Computed values

Q: What does r²SCAN give for ScPS in P4/nmm, #129?
A: The states at the Fermi level is 0.087 per eV per atom.